Computed values

Y$_6$RhZn$_5$ (space group Cmmm) / HSE06 / density of states within about 0.4 eV of the Fermi energy: 0.523 states/eV per atom
RhZnSn (space group F-43m) / PBEsol / elastic modulus C$_{44}$: 28.09 GPa / Voigt-Reuss-Hill Poisson ratio ν$_{VRH}$: 0.406 / aggregate compressional wave velocity V$_P$: 4.260 km s⁻¹ / transverse elastic wave velocity in the polycrystal: 1.696 km s⁻¹ / Debye temperature from elastic wave velocities: 216.4 K
Ba$_3$AlSb$_2$O$_9$ (space group P$\bar{3}$m1), nitrogen dopant on an oxygen site (NO) (next to 2 Sb), 1 of 18 replaced / HSE06 / energy of substitution: 3.21 eV
Ca$_2$Ge$_3$O$_8$(110) slab (space group C2/m), film thickness 5.1 Å / r²SCAN / electron affinity: 3.44 eV
La$_2$Pt$_3$PdSn$_2$ (space group P3m1), neutral palladium monovacancy (VPd), 32-site supercell / r²SCAN / average displacement of first-nearest-neighbor atoms away from the defect site: -0.017 Å / greatest distance moved by any host atom: 0.156 Å
Sr$_6$SeTe$_5$ (space group C2/m) / PBEsol (remark: doubtful) / effective mass of electrons: 0.34 m_e
Ca$_2$ScPd$_3$As$_4$ (space group P$\bar{4}$m2), neutral arsenic monovacancy (VAs) (site 2 of 3), relative to the pure elements, supercell of 40 atoms / r²SCAN / energy of formation: 0.38 eV
Hf$_2$RuSi$_2$ (space group P4/mbm) / MN12-L / density of states within about 0.4 eV of the Fermi energy: 0.358 states/eV per atom
SnGeSi(010) slab (space group Imma), film thickness: 4.2 Å, termination: H / r²SCAN / theoretical E$_g$ (direct): 0.819 eV
MgNi$_5$, (010)-oriented film, thickness of about 11 Å, with substitution of the outermost Ni by Pt / r²SCAN (remark: doubtful) / electron work function: 5.24 eV
Mg$_2$Mo$_3$O$_8$ (space group P6$_3$mc), indium dopant on a magnesium site (InMg) (6-fold site), 1 of 4 replaced / PBEsol (remark: doubtful: a label or description may not fit the structure that was computed) / density of states within about 0.4 eV of the Fermi energy: 0.184 states/eV per atom
PtNi$_2$Cu$_3$(11$\bar{2}$0) slab (space group P3m1), film thickness 7.8 Å / EAM (force field) / γ$_{surf}$: 2.05 J/m^2
AgCu2 (space group C2/m) / HSE06 / density of states within about 0.4 eV of the Fermi energy: 0.231 states/eV per atom
Nb$_2$Sn(001) slab (space group I4/mmm), film thickness 4.5 Å / HSE06 (remark: doubtful: it includes the strain energy of another functional's geometry) / γ$_{surf}$: 2.81 J/m^2
hexagonal Pd$_2$Ge (space group P$\bar{6}$2m) / HSE06 / volume per atom: 14.9 Å3/atom
FeCo$_3$Pd$_3$(010) slab (space group Imm2), film thickness 5.3 Å / PET-OMat-S (machine-learned potential) / γ$_{surf}$: 1.98 J/m^2